Computed values

hybrid DFT (HSE06) predicts that Au on Zn's site in ZnTe in F-43m has a distance from the Au atom to its nearest neighbour, Te (charge 0) of 2.68 Å and a displacement of the Au atom from the lattice site (charge 0) of 0.08 Å.